With DFT-r2SCAN, we obtain for the V_C-H complex near the interface of SiO2 on polar 4H-SiC faces (depth 3.8 Å in the 4H-SiC, SiO2 on Si-face (0001), interface 1) (remark: one site in one model; shallow levels aren't counted; the passivant doesn't stay bonded at the defect) a lowest-formation-energy charge state with the Fermi level at the valence band edge of 4H-SiC of 3 e and an equilibrium defect charge with E_F aligned to the bottom of the conduction band of 4H-SiC of -1 e.